formula & symmetry & system & functional & result \\
\hline
ordered CaMg2Se1.5S1.5 & #10 & 1 + 1 superlattice & HSE & directional harmonic mean hole mass ⟨1/mh*⟩⁻¹ 0.447 m_e \\
Rh3RuHf4 & #38 & - & HSE & computed bandgap 0.00 eV \\